Relaxed structures from a DFT study of a neutral S atom on Si's site in clean Si(001)-2×1

They can include metastable forms and reference structures, such as a clean host or a free molecule. Learned potentials proposed many of the starting structures, and made any amorphous part.

A slab (H32SSi223), relaxed in r2SCAN+rVV10 with the first 64 atoms held:
256
Lattice="15.3748 0 0 0 15.3748 0 0 0 32.5" pbc="T T F"
H 1.133 1.922 6
H 2.711 1.922 6
H 4.977 1.922 6
H 6.554 1.922 6
H 8.82 1.922 6
H 10.398 1.922 6
H 12.664 1.922 6
H 14.242 1.922 6
H 1.133 5.766 6
H 2.711 5.766 6
H 4.977 5.766 6
H 6.554 5.766 6
H 8.82 5.766 6
H 10.398 5.766 6
H 12.664 5.766 6
H 14.242 5.766 6
H 1.133 9.609 6
H 2.711 9.609 6
H 4.977 9.609 6
H 6.554 9.609 6
H 8.82 9.609 6
H 10.398 9.609 6
H 12.664 9.609 6
H 14.242 9.609 6
H 1.133 13.453 6
H 2.711 13.453 6
H 4.977 13.453 6
H 6.554 13.453 6
H 8.82 13.453 6
H 10.398 13.453 6
H 12.664 13.453 6
H 14.242 13.453 6
Si 0 1.922 6.968
Si 3.844 1.922 6.968
Si 7.687 1.922 6.968
Si 11.531 1.922 6.968
Si 0 5.766 6.968
Si 3.844 5.766 6.968
Si 7.687 5.766 6.968
Si 11.531 5.766 6.968
Si 0 9.609 6.968
Si 3.844 9.609 6.968
Si 7.687 9.609 6.968
Si 11.531 9.609 6.968
Si 0 13.453 6.968
Si 3.844 13.453 6.968
Si 7.687 13.453 6.968
Si 11.531 13.453 6.968
Si 0 0 8.327
Si 3.844 0 8.327
Si 7.687 0 8.327
Si 11.531 0 8.327
Si 0 3.844 8.327
Si 3.844 3.844 8.327
Si 7.687 3.844 8.327
Si 11.531 3.844 8.327
Si 0 7.687 8.327
Si 3.844 7.687 8.327
Si 7.687 7.687 8.327
Si 11.531 7.687 8.327
Si 0 11.531 8.327
Si 3.844 11.531 8.327
Si 7.687 11.531 8.327
Si 11.531 11.531 8.327
Si 1.922 0 9.684
Si 5.765 0 9.688
Si 9.609 0 9.68
Si 13.454 0 9.688
Si 1.922 3.844 9.682
Si 5.765 3.843 9.688
Si 9.61 3.843 9.68
Si 13.453 3.843 9.688
Si 1.922 7.687 9.679
Si 5.765 7.687 9.686
Si 9.609 7.687 9.679
Si 13.453 7.687 9.687
Si 1.922 11.531 9.682
Si 5.765 11.532 9.688
Si 9.61 11.532 9.68
Si 13.453 11.532 9.688
Si 1.922 1.923 11.041
Si 9.609 1.922 11.036
Si 1.922 5.767 11.035
Si 5.765 5.767 11.048
Si 9.609 5.766 11.033
Si 13.454 5.766 11.048
Si 1.922 9.607 11.035
Si 5.765 9.608 11.048
Si 9.609 9.608 11.033
Si 13.453 9.608 11.048
Si 1.922 13.452 11.041
Si 9.609 13.453 11.036
Si 13.454 13.453 11.05
Si 5.764 1.921 11.05
Si 13.454 1.921 11.05
Si 5.764 13.454 11.05
Si 0.007 1.923 12.407
Si 3.837 1.924 12.407
Si 7.694 1.92 12.401
Si 11.524 1.92 12.4
Si 0.008 5.768 12.4
Si 3.836 5.769 12.4
Si 7.696 5.766 12.398
Si 11.523 5.767 12.398
Si 0.008 9.606 12.4
Si 3.836 9.606 12.4
Si 7.696 9.608 12.398
Si 11.523 9.608 12.397
Si 0.007 13.451 12.407
Si 3.837 13.451 12.407
Si 7.694 13.454 12.401
Si 11.524 13.455 12.4
Si 0.013 0 13.766
Si 3.833 0 13.765
Si 7.703 0 13.762
Si 11.521 0 13.763
Si 7.695 3.845 13.755
Si 11.517 3.845 13.753
Si 0.01 3.851 13.762
Si 3.832 3.852 13.762
Si 0.013 7.687 13.764
Si 3.835 7.688 13.764
Si 7.704 7.687 13.757
Si 11.522 7.688 13.759
Si 0.01 11.523 13.761
Si 3.831 11.523 13.762
Si 7.695 11.529 13.755
Si 11.517 11.53 13.753
Si 5.77 0 15.095
Si 13.453 0 15.101
Si 9.606 3.839 15.133
Si 1.92 3.851 15.144
Si 5.766 3.855 15.096
Si 13.446 3.854 15.09
Si 1.925 7.687 15.148
Si 5.774 7.687 15.094
Si 9.613 7.687 15.143
Si 13.452 7.687 15.098
Si 1.92 11.523 15.144
Si 5.766 11.52 15.096
Si 9.606 11.536 15.133
Si 13.446 11.52 15.09
Si 1.923 0 15.152
Si 9.613 0 15.15
Si 5.763 1.93 16.434
Si 13.453 1.936 16.435
Si 5.763 13.445 16.435
Si 13.453 13.439 16.435
Si 1.922 1.932 16.513
Si 9.608 1.928 16.514
Si 1.924 5.77 16.521
Si 5.775 5.777 16.455
Si 9.61 5.757 16.502
Si 13.444 5.771 16.453
Si 1.924 9.605 16.521
Si 5.775 9.598 16.454
Si 9.61 9.618 16.502
Si 13.445 9.604 16.452
Si 1.923 13.443 16.513
Si 9.608 13.446 16.514
Si 3.883 1.931 17.833
Si 7.643 1.937 17.829
Si 11.572 1.943 17.83
Si 15.335 1.937 17.831
Si 3.888 5.77 17.842
Si 7.671 5.765 17.848
Si 11.55 5.761 17.846
Si 15.333 5.766 17.838
Si 3.888 9.604 17.842
Si 7.671 9.611 17.847
Si 11.55 9.613 17.846
Si 15.333 9.609 17.838
Si 3.883 13.444 17.833
Si 7.643 13.439 17.829
Si 11.572 13.43 17.83
Si 15.336 13.438 17.831
Si 11.594 -0.001 19.145
Si 3.878 0 19.176
Si 7.594 0 19.158
Si 15.312 0 19.161
Si 3.93 3.85 19.199
Si 7.644 3.851 19.212
Si 11.6 3.854 19.223
Si 15.332 3.853 19.208
Si 3.918 7.687 19.206
Si 7.726 7.688 19.207
Si 11.472 7.687 19.194
Si 15.268 7.687 19.19
Si 3.93 11.524 19.199
Si 7.645 11.525 19.211
Si 11.6 11.52 19.223
Si 15.332 11.522 19.208
Si 9.599 -0.001 20.33
Si 1.897 0 20.415
Si 1.951 3.848 20.433
Si 1.894 7.688 20.425
S 9.604 7.688 20.374
Si 1.952 11.526 20.433
Si 9.621 3.78 20.452
Si 9.621 11.593 20.451
Si 5.732 0 20.643
Si 13.449 0 20.618
Si 5.792 3.854 20.687
Si 13.469 3.861 20.69
Si 5.812 7.687 20.688
Si 13.372 7.687 20.669
Si 5.792 11.521 20.687
Si 13.469 11.514 20.69
Si 9.576 1.835 21.686
Si 9.577 13.537 21.686
Si 1.924 1.918 21.753
Si 1.921 5.772 21.763
Si 1.92 9.603 21.764
Si 1.925 13.457 21.753
Si 13.482 1.902 22.033
Si 13.482 13.473 22.033
Si 5.765 1.91 22.053
Si 5.783 5.774 22.1
Si 13.442 5.787 22.098
Si 5.783 9.6 22.101
Si 13.442 9.588 22.098
Si 5.765 13.465 22.052
Si 9.588 5.181 22.285
Si 9.587 10.189 22.283
Si 7.817 1.794 23.238
Si 11.418 1.922 23.188
Si 11.418 13.452 23.189
Si 7.817 13.579 23.238
Si 0.119 1.806 23.303
Si 3.736 2.025 23.296
Si 3.732 5.672 23.302
Si 0.114 5.891 23.31
Si 0.113 9.482 23.311
Si 3.731 9.705 23.303
Si 3.737 13.351 23.296
Si 0.12 13.567 23.302
Si 11.477 5.968 23.435
Si 11.476 9.406 23.434
Si 7.729 5.986 23.46
Si 7.728 9.387 23.461
Si 2.855 0.001 24.041
Si 10.426 0 24.029
Si 0.984 3.849 24.027
Si 0.983 11.524 24.028
Si 8.425 3.874 24.143
Si 2.846 7.689 24.061
Si 8.425 11.499 24.141
Si 10.71 3.905 24.212
Si 10.71 11.468 24.213
Si 3.204 3.846 24.74
Si 3.204 11.531 24.741
Si 0.633 -0.001 24.771
Si 8.222 -0.001 24.774
Si 0.624 7.686 24.792
Si 10.743 7.687 24.806
Si 8.331 7.686 24.965

A slab (H32SSi223), relaxed in r2SCAN+rVV10 with the first 64 atoms held:
256
Lattice="15.3748 0 0 0 15.3748 0 0 0 32.5" pbc="T T F"
H 1.133 1.922 6
H 2.711 1.922 6
H 4.977 1.922 6
H 6.554 1.922 6
H 8.82 1.922 6
H 10.398 1.922 6
H 12.664 1.922 6
H 14.242 1.922 6
H 1.133 5.766 6
H 2.711 5.766 6
H 4.977 5.766 6
H 6.554 5.766 6
H 8.82 5.766 6
H 10.398 5.766 6
H 12.664 5.766 6
H 14.242 5.766 6
H 1.133 9.609 6
H 2.711 9.609 6
H 4.977 9.609 6
H 6.554 9.609 6
H 8.82 9.609 6
H 10.398 9.609 6
H 12.664 9.609 6
H 14.242 9.609 6
H 1.133 13.453 6
H 2.711 13.453 6
H 4.977 13.453 6
H 6.554 13.453 6
H 8.82 13.453 6
H 10.398 13.453 6
H 12.664 13.453 6
H 14.242 13.453 6
Si 0 1.922 6.968
Si 3.844 1.922 6.968
Si 7.687 1.922 6.968
Si 11.531 1.922 6.968
Si 0 5.766 6.968
Si 3.844 5.766 6.968
Si 7.687 5.766 6.968
Si 11.531 5.766 6.968
Si 0 9.609 6.968
Si 3.844 9.609 6.968
Si 7.687 9.609 6.968
Si 11.531 9.609 6.968
Si 0 13.453 6.968
Si 3.844 13.453 6.968
Si 7.687 13.453 6.968
Si 11.531 13.453 6.968
Si 0 0 8.327
Si 3.844 0 8.327
Si 7.687 0 8.327
Si 11.531 0 8.327
Si 0 3.844 8.327
Si 3.844 3.844 8.327
Si 7.687 3.844 8.327
Si 11.531 3.844 8.327
Si 0 7.687 8.327
Si 3.844 7.687 8.327
Si 7.687 7.687 8.327
Si 11.531 7.687 8.327
Si 0 11.531 8.327
Si 3.844 11.531 8.327
Si 7.687 11.531 8.327
Si 11.531 11.531 8.327
Si 1.922 0 9.684
Si 5.765 0 9.688
Si 9.61 0 9.68
Si 13.454 0 9.688
Si 1.922 3.844 9.682
Si 5.765 3.843 9.688
Si 9.609 3.843 9.68
Si 13.453 3.843 9.688
Si 1.922 7.687 9.679
Si 5.766 7.687 9.687
Si 9.61 7.687 9.679
Si 13.453 7.687 9.686
Si 1.922 11.531 9.682
Si 5.765 11.531 9.688
Si 9.609 11.532 9.68
Si 13.453 11.532 9.688
Si 1.922 1.923 11.041
Si 5.764 1.921 11.05
Si 9.61 1.922 11.036
Si 1.922 5.767 11.035
Si 5.765 5.766 11.048
Si 9.609 5.766 11.033
Si 13.453 5.767 11.048
Si 1.922 9.607 11.035
Si 5.765 9.608 11.048
Si 9.609 9.609 11.033
Si 13.453 9.608 11.048
Si 1.922 13.452 11.041
Si 9.61 13.453 11.036
Si 13.455 1.921 11.05
Si 5.764 13.453 11.05
Si 13.455 13.454 11.05
Si 0.007 1.924 12.407
Si 3.837 1.924 12.407
Si 7.695 1.92 12.4
Si 11.524 1.921 12.401
Si 0.008 5.768 12.4
Si 3.836 5.769 12.4
Si 7.696 5.767 12.397
Si 11.523 5.767 12.398
Si 0.008 9.606 12.4
Si 3.836 9.606 12.4
Si 7.696 9.608 12.398
Si 11.523 9.609 12.398
Si 0.007 13.451 12.407
Si 3.837 13.451 12.407
Si 7.695 13.455 12.4
Si 11.524 13.454 12.401
Si 0.011 0 13.765
Si 3.831 0 13.767
Si 7.698 0 13.763
Si 11.516 0 13.762
Si 7.702 3.845 13.753
Si 11.524 3.845 13.755
Si 0.012 3.851 13.762
Si 3.834 3.852 13.762
Si 0.008 7.687 13.764
Si 3.83 7.688 13.764
Si 7.697 7.687 13.759
Si 11.515 7.688 13.757
Si 0.012 11.523 13.762
Si 3.834 11.524 13.762
Si 7.702 11.53 13.753
Si 11.524 11.53 13.755
Si 5.766 0 15.1
Si 9.606 0 15.15
Si 13.449 0 15.095
Si 9.613 3.839 15.133
Si 1.923 3.851 15.145
Si 5.773 3.854 15.09
Si 13.453 3.855 15.097
Si 1.919 7.688 15.148
Si 5.767 7.688 15.098
Si 9.605 7.688 15.143
Si 13.445 7.688 15.094
Si 1.923 11.524 15.145
Si 5.773 11.521 15.09
Si 9.613 11.536 15.133
Si 13.453 11.52 15.097
Si 1.921 0 15.152
Si 5.766 1.936 16.435
Si 13.456 1.93 16.435
Si 5.766 13.439 16.435
Si 13.456 13.445 16.435
Si 1.921 1.932 16.513
Si 9.611 1.928 16.514
Si 1.919 5.77 16.521
Si 5.774 5.771 16.452
Si 9.609 5.757 16.502
Si 13.443 5.777 16.455
Si 1.919 9.605 16.521
Si 5.775 9.604 16.453
Si 9.609 9.618 16.502
Si 13.443 9.598 16.455
Si 1.921 13.443 16.513
Si 9.611 13.447 16.514
Si 3.883 1.936 17.83
Si 7.647 1.944 17.83
Si 11.576 1.936 17.829
Si 15.336 1.931 17.834
Si 3.886 5.766 17.837
Si 7.669 5.762 17.846
Si 11.547 5.765 17.848
Si 15.33 5.771 17.843
Si 3.886 9.609 17.837
Si 7.67 9.614 17.847
Si 11.547 9.61 17.848
Si 15.33 9.604 17.843
Si 3.884 13.438 17.831
Si 7.647 13.432 17.83
Si 11.576 13.438 17.829
Si 15.336 13.444 17.834
Si 7.625 0.001 19.146
Si 3.906 0 19.162
Si 11.625 0 19.159
Si 15.34 0 19.177
Si 11.575 3.85 19.211
Si 3.887 3.852 19.206
Si 7.62 3.854 19.223
Si 15.288 3.851 19.2
Si 3.95 7.687 19.188
Si 7.746 7.688 19.195
Si 11.493 7.687 19.209
Si 15.299 7.687 19.207
Si 3.887 11.522 19.207
Si 7.62 11.522 19.224
Si 11.575 11.525 19.211
Si 15.289 11.525 19.2
Si 9.62 0.002 20.331
Si 1.946 0 20.417
Si 1.893 3.848 20.432
Si 1.95 7.687 20.424
S 9.614 7.687 20.376
Si 1.893 11.527 20.433
Si 9.599 3.78 20.451
Si 9.6 11.598 20.452
Si 5.77 0 20.618
Si 13.487 0 20.644
Si 5.749 3.86 20.689
Si 13.426 3.855 20.688
Si 5.846 7.688 20.669
Si 13.406 7.688 20.69
Si 5.749 11.515 20.69
Si 13.426 11.521 20.688
Si 9.642 1.837 21.69
Si 9.642 13.542 21.69
Si 1.919 1.919 21.754
Si 1.927 5.771 21.762
Si 1.925 9.603 21.761
Si 1.92 13.456 21.755
Si 5.736 1.902 22.033
Si 5.736 13.473 22.033
Si 13.453 1.912 22.053
Si 5.776 5.786 22.096
Si 13.436 5.775 22.103
Si 5.776 9.589 22.096
Si 13.435 9.601 22.102
Si 13.453 13.465 22.053
Si 9.631 5.185 22.282
Si 9.63 10.195 22.285
Si 11.403 1.795 23.24
Si 7.8 1.921 23.19
Si 7.801 13.454 23.188
Si 11.402 13.582 23.241
Si 3.724 1.809 23.302
Si 0.107 2.026 23.296
Si 0.117 5.668 23.299
Si 3.732 5.891 23.311
Si 3.73 9.485 23.309
Si 0.115 9.704 23.299
Si 0.107 13.35 23.295
Si 3.725 13.569 23.305
Si 7.741 5.968 23.433
Si 7.741 9.407 23.433
Si 11.489 5.989 23.463
Si 11.488 9.389 23.464
Si 0.987 0.001 24.039
Si 8.791 0 24.035
Si 2.86 3.851 24.028
Si 2.86 11.527 24.027
Si 10.793 3.876 24.141
Si 0.998 7.686 24.056
Si 10.792 11.502 24.144
Si 8.508 3.906 24.212
Si 8.507 11.47 24.214
Si 0.639 3.845 24.742
Si 0.64 11.529 24.738
Si 3.208 0.003 24.769
Si 10.996 0.002 24.777
Si 3.219 7.689 24.789
Si 8.458 7.687 24.814
Si 10.87 7.689 24.96

A slab (H32SSi223), relaxed in r2SCAN+rVV10 with the first 64 atoms held:
256
Lattice="15.3748 0 0 0 15.3748 0 0 0 32.5" pbc="T T F"
H 1.133 1.922 6
H 2.711 1.922 6
H 4.977 1.922 6
H 6.554 1.922 6
H 8.82 1.922 6
H 10.398 1.922 6
H 12.664 1.922 6
H 14.242 1.922 6
H 1.133 5.766 6
H 2.711 5.766 6
H 4.977 5.766 6
H 6.554 5.766 6
H 8.82 5.766 6
H 10.398 5.766 6
H 12.664 5.766 6
H 14.242 5.766 6
H 1.133 9.609 6
H 2.711 9.609 6
H 4.977 9.609 6
H 6.554 9.609 6
H 8.82 9.609 6
H 10.398 9.609 6
H 12.664 9.609 6
H 14.242 9.609 6
H 1.133 13.453 6
H 2.711 13.453 6
H 4.977 13.453 6
H 6.554 13.453 6
H 8.82 13.453 6
H 10.398 13.453 6
H 12.664 13.453 6
H 14.242 13.453 6
Si 0 1.922 6.968
Si 3.844 1.922 6.968
Si 7.687 1.922 6.968
Si 11.531 1.922 6.968
Si 0 5.766 6.968
Si 3.844 5.766 6.968
Si 7.687 5.766 6.968
Si 11.531 5.766 6.968
Si 0 9.609 6.968
Si 3.844 9.609 6.968
Si 7.687 9.609 6.968
Si 11.531 9.609 6.968
Si 0 13.453 6.968
Si 3.844 13.453 6.968
Si 7.687 13.453 6.968
Si 11.531 13.453 6.968
Si 0 0 8.327
Si 3.844 0 8.327
Si 7.687 0 8.327
Si 11.531 0 8.327
Si 0 3.844 8.327
Si 3.844 3.844 8.327
Si 7.687 3.844 8.327
Si 11.531 3.844 8.327
Si 0 7.687 8.327
Si 3.844 7.687 8.327
Si 7.687 7.687 8.327
Si 11.531 7.687 8.327
Si 0 11.531 8.327
Si 3.844 11.531 8.327
Si 7.687 11.531 8.327
Si 11.531 11.531 8.327
Si 1.923 0.002 9.683
Si 5.765 -0.001 9.687
Si 9.609 -0.001 9.679
Si 13.452 0.001 9.688
Si 1.923 3.845 9.681
Si 5.766 3.843 9.687
Si 9.61 3.843 9.679
Si 13.452 3.844 9.688
Si 1.922 7.688 9.682
Si 5.765 7.689 9.686
Si 9.609 7.689 9.679
Si 13.452 7.688 9.688
Si 1.923 11.529 9.684
Si 5.765 11.532 9.687
Si 9.61 11.532 9.679
Si 13.452 11.53 9.69
Si 1.923 1.927 11.041
Si 5.763 1.922 11.047
Si 9.611 1.921 11.032
Si 1.921 5.767 11.037
Si 5.763 5.767 11.045
Si 9.611 5.766 11.03
Si 13.454 5.767 11.05
Si 1.924 9.605 11.043
Si 5.763 9.609 11.049
Si 9.611 9.61 11.034
Si 1.92 13.453 11.035
Si 5.763 13.453 11.049
Si 9.609 13.453 11.035
Si 13.453 13.453 11.049
Si 13.453 1.924 11.05
Si 13.451 9.606 11.054
Si 0.007 1.923 12.403
Si 3.84 1.925 12.408
Si 7.695 1.913 12.392
Si 11.52 1.92 12.402
Si 0.007 5.767 12.403
Si 3.838 5.768 12.402
Si 7.696 5.766 12.39
Si 11.521 5.767 12.4
Si 0.007 9.611 12.404
Si 3.842 9.606 12.413
Si 7.695 9.619 12.395
Si 11.517 9.608 12.409
Si 0.007 13.453 12.401
Si 3.833 13.453 12.399
Si 7.695 13.453 12.398
Si 11.523 13.453 12.399
Si 7.697 3.841 13.74
Si 7.703 7.69 13.744
Si 0.013 0 13.76
Si 3.828 0 13.76
Si 0.009 3.847 13.761
Si 11.522 3.85 13.759
Si 3.828 3.857 13.769
Si 0.014 7.688 13.76
Si 3.836 7.677 13.777
Si 11.523 7.679 13.77
Si 0.007 11.533 13.761
Si 3.824 11.533 13.762
Si 7.695 11.534 13.761
Si 11.516 11.533 13.762
Si 7.701 15.372 13.759
Si 11.523 15.373 13.759
Si 1.921 0.001 15.146
Si 13.456 0 15.094
Si 1.916 3.845 15.15
Si 5.783 3.824 15.093
Si 9.592 3.812 15.133
Si 13.449 3.844 15.097
Si 5.795 7.707 15.103
Si 9.593 7.709 15.147
Si 13.457 7.695 15.1
Si 1.914 11.536 15.147
Si 5.759 11.538 15.09
Si 9.604 11.537 15.144
Si 13.448 11.536 15.095
Si 5.766 15.367 15.086
Si 9.613 15.364 15.14
Si 1.922 7.695 15.151
Si 5.749 1.908 16.438
Si 13.453 1.922 16.441
Si 5.725 5.76 16.418
Si 13.443 5.77 16.436
Si 5.754 9.625 16.449
Si 13.453 9.617 16.446
Si 5.757 13.455 16.445
Si 13.451 13.456 16.445
Si 1.914 1.923 16.516
Si 9.619 1.906 16.515
Si 1.923 5.771 16.508
Si 9.667 5.751 16.459
Si 1.915 9.618 16.52
Si 9.616 9.622 16.525
Si 1.916 13.456 16.518
Si 9.608 13.453 16.521
Si 3.871 1.919 17.837
Si 7.645 1.919 17.805
Si 11.574 1.918 17.84
Si 15.331 1.925 17.841
S 7.639 5.752 17.809
Si 15.331 5.773 17.846
Si 3.872 9.622 17.843
Si 7.645 9.631 17.824
Si 11.574 9.621 17.846
Si 15.332 9.618 17.846
Si 3.874 13.459 17.839
Si 7.642 13.461 17.833
Si 11.569 13.456 17.84
Si 15.332 13.457 17.841
Si 3.879 5.772 17.868
Si 11.569 5.767 17.873
Si 3.869 0.004 19.199
Si 7.606 0.011 19.203
Si 11.564 0 19.2
Si 15.294 0.004 19.199
Si 3.904 3.839 19.195
Si 7.656 3.792 19.226
Si 11.612 3.834 19.206
Si 15.333 3.848 19.196
Si 3.865 7.704 19.202
Si 11.572 7.702 19.205
Si 15.296 7.696 19.201
Si 3.911 11.542 19.202
Si 7.648 11.546 19.212
Si 11.601 11.541 19.209
Si 15.334 11.54 19.203
Si 7.614 7.79 19.284
Si 1.89 0.013 20.445
Si 9.581 0.005 20.437
Si 1.934 3.856 20.444
Si 9.639 3.883 20.444
Si 1.939 11.542 20.447
Si 9.626 11.543 20.45
Si 1.888 7.699 20.452
Si 9.606 7.673 20.463
Si 5.73 0.009 20.664
Si 13.424 0.005 20.672
Si 5.769 3.878 20.662
Si 13.482 3.851 20.679
Si 5.704 7.685 20.688
Si 13.43 7.692 20.68
Si 5.782 11.542 20.67
Si 13.476 11.54 20.677
Si 9.573 1.929 21.749
Si 1.907 1.936 21.772
Si 1.915 5.775 21.771
Si 9.597 5.774 21.809
Si 1.911 9.624 21.779
Si 9.581 9.623 21.771
Si 1.914 13.466 21.771
Si 9.599 13.466 21.777
Si 5.768 1.934 22.055
Si 13.442 1.926 22.07
Si 5.756 5.774 22.089
Si 13.448 5.771 22.079
Si 5.758 9.624 22.07
Si 13.451 9.617 22.074
Si 5.759 13.464 22.069
Si 13.449 13.463 22.075
Si 0.099 1.828 23.313
Si 7.788 1.841 23.293
Si 11.392 2.041 23.276
Si 3.728 2.055 23.289
Si 3.718 5.667 23.307
Si 11.42 5.671 23.324
Si 0.111 5.87 23.308
Si 7.782 5.88 23.322
Si 0.105 9.511 23.315
Si 7.784 9.513 23.303
Si 3.725 9.727 23.305
Si 11.407 9.709 23.285
Si 3.728 13.357 23.299
Si 11.412 13.369 23.303
Si 0.113 13.556 23.302
Si 7.787 13.571 23.301
Si 2.868 0.016 24.011
Si 10.522 0.016 24.012
Si 0.99 3.846 24.043
Si 8.655 3.857 24.036
Si 2.857 7.699 24.037
Si 10.528 7.691 24.02
Si 8.642 11.542 24.021
Si 0.979 11.533 24.056
Si 0.655 0.005 24.736
Si 8.308 0.02 24.739
Si 10.875 3.842 24.746
Si 10.861 11.532 24.704
Si 3.215 3.853 24.767
Si 0.638 7.687 24.756
Si 8.313 7.703 24.757
Si 3.207 11.546 24.759
